{"formula": "TiMoTe4", "sg": "Pmn21", "xc": "r2SCAN+rVV10", "D(E) averaged from about 0.4 eV below to about 0.4 eV above E_F [states/eV per atom]": 0.522}
{"formula": "In3Pd8Sn", "sg": "P-6m2, no. 187", "case": "P = 8 GPa", "xc": "GGA-PBE", "D(E) averaged from about 0.4 eV below to about 0.4 eV above E_F [states/eV per atom]": 0.376}
{"formula": "C4CrTaTi2", "sg": "Cmmm, no. 65", "case": "under uniaxial strain of +1% in the [001] direction", "xc": "GGA-PBE", "D(E) averaged from about 0.4 eV below to about 0.4 eV above E_F [states/eV per atom]": 0.311, "highest spin moment of any atom [μB]": 1.544, "energy difference ΔE with respect to the unstrained lattice [meV/atom]": 1.293, "longitudinal stress in uniaxial tension (+) or compression (−) [GPa]": 4.587}
{"formula": "Co3NiSi4", "sg": "P21, no. 4", "case": "+3% (100) biaxial strain", "xc": "PBE+rVV10L", "remark": "doubtful: the average over energy may be far from the value at the Fermi level itself, and can even change the other way", "D(E) averaged from about 0.4 eV below to about 0.4 eV above E_F [states/eV per atom]": 0.392}